(001)-oriented monoclinic FeTi₂S₂Se₂ surface (C2/m), 10.5 Å film by DFT-PBE (remark: doubtful: it includes the strain energy of another functional's geometry) -> E_surf 1.15 J/m²
(100)-oriented monoclinic Nb₂Mo₃ surface (C2/m), 19.4 Å film by DFT-r2SCAN -> E_surf 3.09 J/m²
(11-20)-oriented trigonal TaNbC surface (P3m1), 4.7 Å film by DFT-PBEsol -> E_surf 3.49 J/m²
(001)-oriented cubic SrPtSi surface (P2₁3), 6.5 Å film by AM05 (remark: doubtful: it includes the strain energy of another functional's geometry) -> E_surf 1.28 J/m²